First-principles data

zinc-blende AlAs, Mo at an interstitial site (Mo_i)
functional: G0W0 from r²SCAN + r²SCAN relaxation energies
remark: a lower state may be missing; less sure for a partly filled d or f shell; not converged with the cell's size; not checked against measurements
trap level E_t − E_v (+/0): 1.17 eV

rock salt AlN with Zn on 8.33% of the cation sites and Si on 8.33% of the cation sites, stress-free, one quasi-random Al40Zn4Si4N48 cell
functional: DFT-PBEsol
remark: not checked against measurements
unit-cell parameter a: 4.055 Å

the aqueous conversion of [Hg(NH3)(OH)(H2O)2]⁺ (distorted seesaw, singlet) to [Hg(NH3)(OH)(H2O)]⁺ (T-shaped, singlet), balanced by liquid water
functional: LC-ωPBE-D3(BJ)/SMD//B3LYP-D4 with no outer waters
remark: not checked against measurements
standard Gibbs free energy change at 25 °C: -6.8 kJ/mol

amorphous In-Ga-Zn oxide (In:Ga:Zn = 5:1:6), O atom (bonded to 1 In and 3 Zn at 1.97 to 2.12 Å), defect-free, quenched sample 1
functional: r²SCAN with semicore states
remark: such values missed their lab check; a learned potential made the glass
electric quadrupole coupling constant C_Q of the O-17 nucleus: 3.21 MHz

a free-standing (101) film of 6 cation layers cut from polar orthorhombic (Pca21) ZrO2, polar axis c, with 1 × (F⁻ added on the positive face and O replaced by F on the negative face) per 37 Å² cell
functional: r²SCAN+rVV10
remark: not checked against measurements; the k-mesh can miss a band edge
bulk-referenced electron affinity (positive polarization face): 2.56 eV
EA (bulk band edge, negative polar face): 3.33 eV

gaseous HfCpH2⁺, singlet, cation of: (cyclopentadienyl)dihydridohafnium
functional: ωB97X-D3(BJ)
ZPE correction: 2.661 eV

polar orthorhombic (Pca21) Hf0.5Zr0.5O2 with Al on 12.5% of the cation sites and Ta on 12.5% of the cation sites, stress-free, one quasi-random Hf12Zr12Al4Ta4O64 cell, uniform polarization reversal with the polar and spacer layers swapping roles
functional: DFT-PBEsol
remark: the same calculation in r2SCAN+rVV10 missed its lab check; real films switch at far lower fields
intrinsic switching field from the maximum slope of the energy path, forward: 6.1 MV/cm
E_c,int from the path's maximum slope, backward direction: 5.6 MV/cm

(0001) face of beta-Si3N4 carrying 6.0 NH2 sites and 6.0 NH sites per nm², band of the N-H stretch of hydrogen-bonded NH2 bonded to two Si (2 modes per cell) at the reacting site after the step N-MoF5* + N2H4 → N-MoF4(NHNH2)* + HF (earlier: MoF6 binds at N-H and loses F as HF; one surface proton had also moved), in-plane cell area of 1.5 nm²
functional: rev-vdW-DF2
remark: such values missed their lab check in r2SCAN+rVV10; the product may have lower forms
harmonic freq. (intensity-weighted avg.): 2930 cm^-1

gas-phase reaction WCp2H2 + NH3 → WCp2H(NH2) + H2
functional: r²SCAN-D4//PBE0-D3(BJ)
remark: not checked against measurements; the barrier from the reactants' complex may be much higher
one-step activation enthalpy at 298 K relative to the separated reactants: 229.7 kJ/mol

the gas-phase dissociative ionization e⁻ + BH3(OH2) → BH2(OH2)⁺ + H + 2 e⁻
functional: PBE0-D3(BJ)//ωB97X-D3(BJ)
remark: not checked against measurements
0 K thermochemical threshold energy: 9.93 eV

isolated neutral Ir–Au diatomic system, lowest electronic state found, relative to the separated-atom limit
functional: scalar-relativistic r²SCAN
remark: not checked against measurements
pair interaction energy at an interatomic distance of 0.45 Å: 7967.8 eV
pair interaction energy at an interatomic distance of 0.5 Å: 5534.0 eV
pair interaction energy at an interatomic distance of 0.6 Å: 2847.1 eV
pair interaction energy at an interatomic distance of 0.7 Å: 1580.7 eV
pair interaction energy at an interatomic distance of 0.8 Å: 914.5 eV
pair interaction energy at an interatomic distance of 0.9 Å: 544.7 eV

cubic BAs (space group F-43m), As on B's site, in its lowest form at each charge
functional: DFT-r2SCAN
remark: not checked against measurements
trap level E_t − E_v (2+/+): 0.44 eV
∂(ε(+2/+1) − E_VBM)/∂P: 3 meV/GPa
pressure coefficient of the (+2/+1) transition level relative to the conduction band, as depth below the CBM: -10 meV/GPa

otherwise H-covered Si(001)-2×1, band of the symmetric Si-H stretch of SiH2 bonded to Cl and Ge (one mode per cell) at the reacting site after the step SiH2Cl2(g) → SiH2Cl* + Cl* (at the two atoms of one dimer (bare Si and bare Ge)), 2.4 nm² cell
functional: DFT-PBEsol
remark: the product may have lower forms
mean length of the bonds involved in the stretch: 1.498 Å

α-cristobalite SiO2(101) surface with a single-silanol density of 4.9 nm⁻², reaction O-H* + SiMe3Cl + NH3 → O-SiMe3* + NH3·HCl (first ligand exchange), A = 1.63 nm² per surface cell
functional: RPBE//r²SCAN+rVV10
remark: r2SCAN+rVV10 missed its lab check on barriers; a higher saddle may lie on the way; the saddle covers only a later part of the step
activation barrier from the start of the path: 1.41 eV
transition-state energy relative to the separated reactants: 0.99 eV
reverse barrier height with respect to the products in their adsorbed state: 1.28 eV

reaction NbH3Cp2* → NbH2Cp2* + H* on Si-terminated NbSi2(10-12) precovered with 4.9 I per nm², in-plane cell area 2.05 nm²
functional: harmonic transition-state theory on r²SCAN+rVV10//rev-vdW-DF2
remark: the same calculation in rev-vdW-DF2 missed its lab check on clean surfaces' barriers; the surface itself rearranges; the barrier may be far too high, as the path may not begin at the reactant's lowest pose; the layer rearranges into a higher form than its reference, and a lower one may exist; may be too fast, as any rise to the separated fragments isn't counted
log10 of the rate constant of the forward reaction in s⁻¹ at 200 °C: -10.6
log10 of the rate constant of the forward reaction in s⁻¹ at 300 °C: -6.7
log10 of the rate constant of the forward reaction in s⁻¹ at 400 °C: -4.0

Si0.5Ge0.5(100)(2×1) with one F per dimer atom, etch step (*Ge)2(*SiF)GeF + F2(g) → (*Ge)2GeF2 + *SiF2 (F2 breaking the Ge-Si dimer bond), surface area of 1.22 nm² per cell
functional: r²SCAN+rVV10
remark: not checked against measurements; one random arrangement of the alloy
reaction energy ΔE_r from the isolated reactants to the product: -7.78 eV

C2H2_ads on platinum (111)
functional: rev-vdW-DF2
remark: this method missed its lab check on binding energies
adsorption free energy in the harmonic approximation at 200 °C and 10 Pa: -1.42 eV
adsorption free energy in the harmonic approximation at 300 °C and 10 Pa: -1.16 eV
adsorption free energy in the harmonic approximation at 400 °C and 10 Pa: -0.90 eV

Σ9(111)/(-1-15)[1-10] asymmetric tilt grain boundary of fcc rhodium
functional: DFT-PBEsol
remark: not checked against measurements
work of separation per unit area: 4.02 J m⁻²

unmodified gold (111), ordered monolayer of the alkyne C20H38 (R-C≡CH → RCC* + ½ H2, R = octadecyl), surface density 4.58 molecules per nm², 1 in each cell
functional: optB88-vdW on rev-vdW-DF2 geometries
remark: not checked against measurements; without the herringbone reconstruction
average reaction energy per adsorbate (uncoated surface and gas as reference, negative = favourable): -1.84 eV

CO2* decomposition into CO* and O* on molybdenum (110) precovered with 10.7 CO nm⁻², in-plane cell area 1.12 nm²
functional: rev-vdW-DF2
remark: this method missed its lab check on clean surfaces' barriers; the saddle is mainly another motion than the bond's breaking
forward activation barrier from the adsorbed reactant: 0.33 eV
activation energy of the reverse reaction from the separately adsorbed products: 1.40 eV

CH2CH* → C2H2* + H* on Ni(111)
functional: harmonic transition-state theory on r²SCAN+rVV10//rev-vdW-DF2
remark: the same calculation in rev-vdW-DF2 missed its lab check on barriers
log10 of the rate constant of the forward reaction in s⁻¹ at 200 °C: 10.8
log10 of the rate constant of the forward reaction in s⁻¹ at 300 °C: 11.2
log10 of the rate constant of the forward reaction in s⁻¹ at 400 °C: 11.4
log10 of the site-normalized backward rate constant in s⁻¹ at unit coverages, 300 °C: 4.8

tetragonal Ti-Al compound TiAl3 (space group I4/mmm), H at a vacancy trap on the Al sublattice, energetically preferred site on the Al sublattice
functional: DFT-r2SCAN
remark: not checked against measurements
log₁₀ c_v for 50% H trapping at 100 °C (c_v in vacancies per host atom): -8.6
log₁₀ c_v for 50% H trapping at 400 °C (c_v in vacancies per host atom): -5.3
log₁₀ c_v for 50% H trapping at 800 °C (c_v in vacancies per host atom): -3.8

gaseous InHMe2⁺, doublet, cation of: hydridodimethylindium
functional: ωB97X-D3(BJ)
r(In-H) (center to ligand): 1.671 Å
min. In-C distance (centre to ligand): 2.088 Å
largest In–C separation between centre and ligand: 2.581 Å
C-In-C bond angle: 98 deg
smallest ∠(C–In–H): 96 deg
max. bond angle C-In-H: 167 deg

bare Cu(111) slab, RuO4 adsorbed on a full inhibitor layer of pyrrole (bound by pyrrole → C4H4N* + ½ H2; 4.0 per nm²), less one molecule per cell,, A = 1.48 nm² per cell
functional: transition-state theory on optB88-vdW//r²SCAN+rVV10
remark: not checked against measurements; with estimated vibrations
Arrhenius E_des for intact molecular desorption at 250 °C: 2.75 eV
lg(k_des/s⁻¹), molecular desorption, T = 150 °C: -15.8
lg(k_des/s⁻¹), molecular desorption, T = 250 °C: -9.5
lg(k_des/s⁻¹), molecular desorption, T = 350 °C: -5.2